compound; theory; remark; distance to the nearest Pt atom (at the easiest hop's saddle) [Å]; height above the clean surface's outermost atom (at the easiest hop's saddle) [Å]; Bader charge (at the easiest hop's saddle) [e]; magnitude of its Hirshfeld spin moment (at the easiest hop's saddle) [μB]
Sn_1 on Pt(111); r²SCAN+rVV10; the program warned about an electronic state; 2.57; 2.13; 0.82; 0.00